Simulation summary

bixbyite In2O3 in Ia-3, Al on In's site, S6-symmetric In site, charge +2, no free-carrier scattering; HSE06 (partly with r2SCAN force constants) + T-matrix and Boltzmann transport (remark: the same calculation in r2SCAN missed its lab check on dopants that give free carriers; the defect's scattering is probably a little low; rough, as an atom is too loosely held to be harmonic); kL (300 K, defect conc. 1e17 cm⁻³): 12.7 W m-1 K-1; phonon thermal conductivity at room temperature and a defect density of 1 × 10¹⁸ cm⁻³: 12.5 W m-1 K-1; lattice heat conductivity for 1 × 10¹⁹ defects per cubic centimeter at room temperature: 11.2 W m-1 K-1; κL at room temperature with 1 × 10²⁰ defects/cm³: 7.41 W m-1 K-1
low-density amorphous structure of InGaZnO₄ at 4.75 grams per cubic centimetre, O atom (bonded to 2 In and 1 Ga; 1.81 Å from the defect) at interstitial H (charge +1; as a hydroxyl; nearest metals Ga at 2.4 Å, Ga at 2.6 Å, Zn at 2.7 Å, Zn at 2.9 Å and In at 3.2 Å); r²SCAN (remark: such values missed their lab check; a learned potential made the glass; the sign means little, as η is near 1); ¹⁷O QCC (C_Q): 2.70 MHz; quadrupole asymmetry parameter η: 0.93
amorphous Si₃N₄ surface with 4.3 NH₂ nm⁻² and 4.3 NH nm⁻², reaction [C4H10N]H* + Ru(EtCp)2 → [C4H10N]Ru(EtCp)* + EtCpH (Ru(EtCp)2 = bis(ethylcyclopentadienyl)ruthenium) at a full inhibitor layer of butylamine (bound by BuNH2 → C4H11N*; 1.7 per nm²), 1.16 nm² supercell; r2SCAN+rVV10 (remark: a spectator ligand has slipped on or left its metal; an unconfirmed saddle; one patch of a glass that a learned potential made; other bonds change too; the slab has a lower form); transition-state Bader charge of the reacting N atom: -1.11 e; transition-state Bader charge of the reacting H atom: 0.00 e; transition-state Bader charge of the reacting Ru atom: 0.88 e; transition-state Bader charge of the reacting C atom: -0.07 e
zinc-blende BAs, substitutional Ge on the B site, N_defect = 1e20 cm^-3, charge state +1, free-carrier scattering omitted; r2SCAN + T-matrix and Boltzmann transport (remark: this method missed its lab check on dopants that give free carriers); average inverse relaxation time for phonon-defect scattering at 1.5 THz: 0.23 ns⁻¹; average inverse relaxation time for phonon-defect scattering at 2 THz: 0.91 ns⁻¹; average inverse relaxation time for phonon-defect scattering at 3 THz: 14 ns⁻¹; average inverse relaxation time for phonon-defect scattering at 4 THz: 130 ns⁻¹; average inverse relaxation time for phonon-defect scattering at 6 THz: 48 ns⁻¹; average inverse relaxation time for phonon-defect scattering at 8 THz: 21 ns⁻¹